| crystal | symmetry | system | functional | remark | result |
|---|---|---|---|---|---|
| Gd2SCl4 | C2/c | (001) surface, 10.3 Å film | DFT-PBEsol | - | mean distance to the nearest neighbour 2.634 Å; distance between the film's outermost nuclei 13.65 Å; shortest distance between two atoms 2.451 Å |
| Mg2C3 | Pnnm | O substituting for C (5-fold site), 8.33% O | hybrid DFT (HSE06) | - | lattice constant a 5.384 Å; lattice constant b 6.397 Å; lattice constant c 3.676 Å; mean distance from the doped site to its nearest neighbour 1.955 Å; change in volume per atom 1.066 % |
| Cs2SnHgBr6 | R-3 | neutral Br interstitial, 30-atom cell | hybrid DFT (HSE06) | doubtful | computed widest gap near the Fermi level 0.606 eV |
| tetragonal Al4Au3Ca2In | #115 | neutral In interstitial (In(i)), simulation box of 30 atoms | BEEF-vdW | - | density of states within about 0.4 eV of the Fermi level 0.372 states/eV per atom |
| KPZn | - | (11-20) film, thickness t ≈ 10 Å (ordered-cell indices), Na substitution at the outermost K sites | hybrid DFT (HSE06) | - | computed band gap 1.93 eV |
| tetragonal Nb4PtTa5 | #123 | (101) face, d_slab = 9.6 Å | hybrid DFT (HSE06) | doubtful: it includes the strain energy of another functional's geometry | surface energy 2.69 J/m² |
| tetragonal AuGaMg2Sr | #107 | neutral Au on the Ga site (AuGa), 25-atom host supercell, chemical potentials taken from the elemental phases | SevenNet-0 (machine-learned potential) | - | formation energy -0.83 eV |
| Ti3NbCo2 | P4/mmm | - | WC | - | density of states within about 0.4 eV of the Fermi level 1.095 states/eV per atom |
| trigonal ordered GaSe0.375S0.625 | #156 | neutral Se vacancy (VSe) (site 2 of 3), simulation box of 48 atoms | HSE06+D3 | - | mean outward shift of the defect site's first shell of neighbours -0.346 Å; largest shift of a host atom 0.350 Å |
| monoclinic arsenic(III) oxide | #5 | sheet, number of layers: 4 | DFT (LDA) | - | electron effective mass 1.50 electron masses |
| monoclinic ordered Sn0.5Ge0.25Si0.25 | #6 | - | PET-OMAD-S (machine-learned potential) | without LO-TO splitting | highest zone-center phonon 346 cm⁻¹ |
| La5NiTe2 | Pbam | - | DFT-PBEsol | - | volume 29.1 Å³ per atom |
| cubic plutonium monobismuthide | #225 | (110) face, d_slab = 13.4 Å | PBEsol+SOC | not the ground state | work function 3.65 eV |
| orthorhombic germania | #40 | P dopant on an O site (PO) (site 2 of 3), 1/24 substitution | DFT-PBEsol | - | substitution energy 4.14 eV |
| trigonal Al2CoCu3Hf2 | #156 | Cd dopant on a Cu site (CdCu) (next to 3 Al, 3 Co, 1 Cu and 4 Hf), 1/12 substitution | hybrid DFT (HSE06) | - | density of states within about 0.4 eV of the Fermi level 0.354 states/eV per atom |
| Ca3Fe3Si2SbO14 | P321 | neutral Sb-on-Fe antisite, 46-atom cell | DFT (r2SCAN) | not the ground state | mean outward shift of the defect site's first shell of neighbours 0.002 Å; largest shift of a host atom 0.504 Å |
| Pt2S3Se | - | Bi substituting for Pt (site 3 of 3) in a sheet, 1 in 12 | DFT (r2SCAN) | - | work function 5.28 eV |
| trigonal PdPt2Sn6 | #164 | - | DFT-PBEsol | - | formation energy -0.47 eV per atom |
| hexagonal C2Mo3Si | #194 | Nb dopant on a Mo site (NbMo) (6-fold site), 1/24 substitution | DFT (r2SCAN) | doubtful: the cells may differ in a second way, such as a distortion that only some of them made, so their differences needn't come from the stated change | lattice constant a 3.097 Å; lattice constant c 17.30 Å; mean distance from the doped site to its 6 nearest neighbours 2.200 Å; change in volume per atom 0.167 % |
| rhombohedral AuBa2N | #160 | (11-20) face, d_slab = 7.9 Å | hybrid DFT (HSE06) | - | ionization energy 2.98 eV |
| orthorhombic ordered Hf2.5Ti2.5Ge3 | #38 | neutral Ge vacancy (VGe) (site 3 of 4), simulation box of 32 atoms | DFT (r2SCAN) | - | density of states within about 0.4 eV of the Fermi level 0.667 states/eV per atom |
| La2YSb2 | P4/mbm | Sn substituting for Sb, 1 in 16 | DFT-PBEsol | - | substitution energy 0.62 eV |
| orthorhombic CTeY3 | #63 | (100) face, d_slab = 7.6 Å | DFT-PBEsol | - | density of states within about 0.2 eV of the Fermi level 0.694 states/eV per atom |
| ScBi2SbSe6 | - | Cl substituting for Se (site 2 of 6) in a sheet, 1 in 24 | hybrid DFT (HSE06) | doubtful | work function 4.48 eV |
| ZrTaCoSi2 | I-4m2 | Fe substituting for Co, 1 in 5 | DFT (r2SCAN) | doubtful | substitution energy 0.05 eV |
| Ba2MgAsSb | Cmc21 | (100) surface, 7.1 Å film | DFT-PBEsol | - | electron affinity 3.29 eV |
| hexagonal Al2N3Sc | #187 | Co dopant on an Al site (CoAl) (site 1 of 3), 1/12 substitution | BEEF-vdW | - | computed widest gap near the Fermi level 0.819 eV; computed gap between filled and empty levels 0.819 eV |
| tetragonal Ag7AuTi4 | #107 | - | DFT (r2SCAN) | - | density of states within about 0.4 eV of the Fermi level 0.473 states/eV per atom |
| MgSn2O3 | Pmmn | sheet, 1 layer | rVV10 | - | computed smallest direct gap 2.561 eV |
| CoAsO4 | Pnc2 | Sn substituting for As, 1 in 4 | r2SCAN+rVV10 | - | net spin moment of the cell 1 μB; largest spin moment on one atom 0.561 μB |
| orthorhombic KTO | #65 | neutral O vacancy (VO) (site 2 of 3), simulation box of 40 atoms | DFT (LDA) | doubtful: the moment doesn't fit the electron count, so bands are partly filled on this k-mesh | net spin moment of the cell 1.08 μB; largest spin moment on one atom 0.122 μB |
| monoclinic ordered Hf0.5Zr0.5Ga | #9 | Si dopant on a Ga site (SiGa) (next to 2 Ga, 3 Hf and 4 Zr), 1/16 substitution | hybrid DFT (HSE06) | - | density of states within about 0.4 eV of the Fermi level 0.409 states/eV per atom |